Computed values

Calculations on NaCd2AlO4 in I-42m with r2SCAN yield an Al-site Vzz of 0.62 ×10²¹ V/m², an asymmetry parameter η of the Al EFG tensor of 0.00, a size of the Al NMR quadrupolar coupling CQ of 2.19 MHz, a position of the highest-frequency peak in the aluminum NQR spectrum of 0.657 MHz, an O-site Vzz of -3.96 ×10²¹ V/m² and an asymmetry parameter η of the O EFG tensor of 0.50. With r2SCAN, we obtain for Hf3CuZn2 in P4/mmm an E_form of -0.17 eV/atom. With r2SCAN+rVV10 shifted to the HSE06 gap, we obtain for Rb3Sc2CrTe6 in C2/m a calculated energy difference ΔE (absorption onset minus band gap) of 0.20 eV, a lowest photon energy with direct absorption coefficient α_dir ≥ 10 μm⁻¹ of 2.16 eV, an optical absorption coefficient for vertical transitions at a wavelength of 589 nm of 6.9 per μm and a η_max of an ideal 0.5 μm thick solar cell (direct transitions only) of 27.4 %. With r2SCAN+rVV10, we obtain for TlAtCl4 in Fddd a Tl-site Vzz of -4.24 ×10²¹ V/m², an asymmetry parameter η of the Tl EFG tensor of 0.00, an At-site Vzz of -423 ×10²¹ V/m², an asymmetry parameter η of the At EFG tensor of 0.01, a Cl-site Vzz of 20.1 ×10²¹ V/m² and an asymmetry parameter η of the Cl EFG tensor of 0.20. With r2SCAN, we obtain for Cs3CaF7 in Cm an electron effective mass at 4° from the normal to the ab plane of 7.9 mₑ. With r2SCAN, we obtain for LaSc2Cu2Ga2 in R-3m a plasma frequency ωp of 2.15 eV, an rms electron group velocity at EF of 3.32 ×10⁵ m/s, a product of electrical resistivity ρ and carrier mean free path λ of 36.9 ×10⁻¹⁶ Ω m², a lowest free-carrier plasma energy of 2.10 eV, a maximum Drude plasma frequency of 2.25 eV and a product of resistivity and electron mean free path along the most favourable axis of 36.5 ×10⁻¹⁶ Ω m². Calculations on YbHg2 in P6/mmm with r2SCAN yield an unscreened plasma energy of the conduction electrons of 4.29 eV, a lowest principal unscreened plasma frequency of 3.84 eV, a lowest bulk plasmon energy of 2.62 eV, a transparency bandwidth above the plasmon resonance of 0.00 eV, a −ε′/ε″ (633 nm) of 0.82 and a solar-weighted absorptance of an optically thick sample of 31 %. Calculations on Pb9(ClO4)2F16 in R-3 with r2SCAN+rVV10 yield an electron occupation of the 6s subshell per lead atom of 1.9, a DOS-weighted average of E − E_VBM over occupied Pb 6s states of -4.20 eV, an electron occupation of the 6p subshell per lead atom of 0.7, a DOS-weighted average of E − E_VBM over occupied Pb 6p states of -3.17 eV, an electron occupation of the 3p subshell per chlorine atom of 1.4 and a DOS-weighted average of E − E_VBM over occupied Cl 3p states of -7.46 eV. With r2SCAN+rVV10, we obtain for Ca5Si2As2 in Cmce an energy above the convex hull of 75 meV/atom, an energy of cohesion of 3.95 eV/atom and a theoretical density of 2.94 g/cc. With r2SCAN+U, we obtain for Nd2ZnMnO6 in C2/m an electron DOS mass mde of 1.2 mₑ, a conduction band effective density of states Nc at 300 K of 3.2e+19 cm^-3, an energy separation to the next conduction band of the same spin of 0.58 eV, a valence-band hole effective mass of 1.2 mₑ, a m*_DOS,h of 2.9 mₑ and a hole effective density of states (Nv) at 300 K of 1.2e+20 cm^-3. With r2SCAN, we obtain for K3Hg4F12 in Im-3 an interband imaginary permittivity ε″ at 3 eV of 0.02 and an interband imaginary permittivity ε″ at 5 eV of 2.8. Calculations on RbFeCl3·2H2O in Pcca with r2SCAN+U (remark: elastically unstable) yield a theoretical density of 2.70 g/cc. Calculations on BaRh2Si in Pmmn with r2SCAN yield a Si-site Vzz of 1.50 ×10²¹ V/m² and an asymmetry parameter η of the Si EFG tensor of 0.76. Calculations on MgRhOsO6 in P42nm with r2SCAN yield an average Bader volume of Mg of 4.5 Å3, an average Bader volume of Rh of 11.1 Å3, an average Bader volume of Os of 9.8 Å3 and an average Bader volume of O of 11.6 Å3. With r2SCAN, we obtain for Mg2HfPd8 in C2/m a ρλ along the worst axis of 21.3 ×10⁻¹⁶ Ω m². Calculations on TaMo10 in C2/m with r2SCAN yield an average Bader volume of Ta of 14.8 Å3 and an average Bader volume of Mo of 15.9 Å3.